Simulation summary

When Fe1 Rh2 Si1 (I4/mmm, tetragonal) is calculated with r2SCAN, the absorption of a small sphere in water (400 to 700 nm) is 10 μm²/μm³ and the absorption of a small sphere in water (700 to 1350 nm) is 5.6 μm²/μm³.
When Ag2 F9 Fr3 (P-3m1, trigonal) is calculated with r2SCAN, the electrons per atom (filled shells, Ag 4d) is 9.0, the band centre from the valence band top (filled shells, Ag 4d) is -3.28 eV, the electrons per atom (filled shells, F 2p) is 5.6 and the band centre from the valence band top (filled shells, F 2p) is -1.95 eV.
When Fe2 Ni2 W1 (C2/m, monoclinic) is calculated with r2SCAN, the electrons per atom (filled shells, W 5d) is 5.2, the band centre from the Fermi level (filled shells, W 5d) is -3.21 eV, the electrons per atom (filled shells, Fe 3d) is 6.7, the band centre from the Fermi level (filled shells, Fe 3d) is -2.94 eV, the electrons per atom (filled shells, Ni 3d) is 8.8 and the band centre from the Fermi level (filled shells, Ni 3d) is -2.34 eV.
When PON3F2 (P-1) is calculated with r2SCAN+rVV10 shifted to the HSE06 gap, the refractive index at long wavelengths is 1.62, the electronic permittivity is 2.61, the refractive index at 589 nm is 1.64, the birefringence at long wavelengths is 0.433, the birefringence at 589 nm is 0.467 and the Abbe number is 41.
We ran r2SCAN+rVV10 on Br6 Rb1 Tl1 Zn2 (C2/c, monoclinic) and found that its mean Bader basin volume (Rb) is 30.0 Å³, its mean Bader basin volume (Tl) is 32.1 Å³, its mean Bader basin volume (Zn) is 13.2 Å³ and its mean Bader basin volume (Br) is 39.4 Å³.
We ran r2SCAN on Cd1 H2 O7 P2 (C2/c, monoclinic) and found that its bulk modulus is 58 GPa.
We ran r2SCAN + spin-orbit coupling on Cu1 Li1 S3 Zr1 (P2_1/m, monoclinic) and found that its valence spin splitting is 0.00 meV, its valence spin splitting coefficient α is 0.00 eV Å, its conduction spin splitting is 0.00 meV and its conduction spin splitting coefficient α is 0.00 eV Å.
We ran r2SCAN+rVV10 on Rb3CaGe2Cl9 (P-3m1) and found that its electron mass (in the ab plane) is 0.58 m_e and its electron mass (along c) is 1.0 m_e.
When Ag1 Pd4 Sc3 (R-3m, rhombohedral) is calculated with r2SCAN, the plasma frequency is 5.08 eV, the rms Fermi velocity is 5.23 ×10⁵ m/s, the resistivity times mean free path is 11.0 ×10⁻¹⁶ Ω m², the lowest plasma frequency is 5.03 eV, the highest plasma frequency is 5.19 eV and the resistivity times mean free path along best axis is 10.9 ×10⁻¹⁶ Ω m².
We ran r2SCAN on Bi1 Pd5 Se1 (P4/mmm, tetragonal) and found that its states at the Fermi level per eV per atom of its element (Pd 4d) is 0.47, its states at the Fermi level per eV per atom of its element (Bi 6s) is 0.075, its states at the Fermi level per eV per atom of its element (Bi 6p) is 0.62 and its states at the Fermi level per eV per atom of its element (Se 4p) is 0.53.
We ran r2SCAN on Al1 Ba1 Mg1 (I4/mmm, tetragonal) and found that its quadrupole coupling size (Mg) is 6.71 MHz, its highest NQR line (Mg) is 1.87 MHz, its field gradient Vzz (Al) is 0.99 ×10²¹ V/m², its field gradient's asymmetry (Al) is 0.00, its quadrupole coupling size (Al) is 3.49 MHz and its highest NQR line (Al) is 1.05 MHz.
We ran r2SCAN on Cu7 Mg3 Zn2 (R-3m, rhombohedral) and found that its electrons per atom (filled shells, Cu 3d) is 9.8, its band centre from the Fermi level (filled shells, Cu 3d) is -3.19 eV, its electrons per atom (filled shells, Zn 3d) is 10 and its band centre from the Fermi level (filled shells, Zn 3d) is -7.71 eV.
We ran r2SCAN on Ca1 P1 Pt1 (I4_1md, tetragonal) and found that its interband ε2 (0.5 eV) is 54, its interband ε2 (0.75 eV) is 30, its interband ε2 (1 eV) is 17, its interband ε2 (1.25 eV) is 21, its interband ε2 (1.5 eV) is 20 and its interband ε2 (2 eV) is 11.
When Ag5 La4 Rh2 (P2/m, monoclinic) is calculated with r2SCAN, the interband ε2 (0.5 eV) is 79, the interband ε2 (0.75 eV) is 48, the interband ε2 (1 eV) is 39, the interband ε2 (1.25 eV) is 27, the interband ε2 (1.5 eV) is 21 and the interband ε2 (2 eV) is 15.
We ran r2SCAN on Ni2 Y7 Zn1 (P4/mbm, tetragonal) and found that its resistivity times mean free path along worst axis is 32.3 ×10⁻¹⁶ Ω m² and its spin polarisation of current is -19 %.
When Ag1 Ge2 P4 Si1 (Fmm2, orthorhombic) is calculated with r2SCAN (remark: metallic, and in good metals electrons carry most of the heat), the electronic thermal conductivity by Wiedemann Franz at 300 K (PBEsol) is 8.7 W/(m K), the bulk over shear modulus is 1.91, the longitudinal sound speed is 5.54 km/s, the transverse sound speed is 3.08 km/s, the mean sound speed is 3.43 km/s, the Debye temperature is 374 K and the minimum lattice thermal conductivity is 0.87 W/(m K).
We ran r2SCAN on Au3 Cu2 In1 (Cmmm, orthorhombic) and found that its electrons per atom (filled shells, Cu 3d) is 9.8, its band centre from the Fermi level (filled shells, Cu 3d) is -2.55 eV, its electrons per atom (filled shells, Au 5d) is 9.7, its band centre from the Fermi level (filled shells, Au 5d) is -4.92 eV, its electrons per atom (filled shells, In 5s) is 1.3 and its band centre from the Fermi level (filled shells, In 5s) is -6.31 eV.
When BaZnAs2 (I4/mmm) is calculated with r2SCAN+rVV10, the interband ε2 (3 eV) is 6.8 and the interband ε2 (5 eV) is 12.
When spinel Y2MgS4 (Fd-3m, cubic) is calculated with r2SCAN, the bulk over shear modulus is 2.50, the longitudinal sound speed is 5.67 km/s, the transverse sound speed is 2.90 km/s, the mean sound speed is 3.25 km/s, the Debye temperature is 332 K and the minimum lattice thermal conductivity is 0.75 W/(m K).
When Cu2 Nb1 O8 Sm1 Sr2 (I4/mcm, tetragonal) is calculated with r2SCAN, the net moment without 4f moments is 0.00 μB per formula unit.
When Ru1 Sb1 Ti1 (Pnma, orthorhombic) is calculated with r2SCAN, the electrons per atom (filled shells, Sb 5p) is 3.5 and the band centre from the Fermi level (filled shells, Sb 5p) is -4.37 eV.
We ran r2SCAN on Au2 Ba6 Rh1 (P2_1/c, monoclinic) and found that its plasma frequency is 1.62 eV, its rms Fermi velocity is 2.63 ×10⁵ m/s, its resistivity times mean free path is 52.7 ×10⁻¹⁶ Ω m², its lowest plasma frequency is 1.38 eV, its highest plasma frequency is 1.78 eV and its resistivity times mean free path along best axis is 45.3 ×10⁻¹⁶ Ω m².
When Ba1 O6 Ru1 Ti1 (P312, trigonal) is calculated with r2SCAN (remark: elastically unstable), the density is 4.79 g/cm³.
When P4 Ta5 (I4/m, tetragonal) is calculated with r2SCAN, the reflectance (450 nm) is 43 %, the reflectance (550 nm) is 47 %, the reflectance (633 nm) is 50 % and the reflectance (650 nm) is 50 %.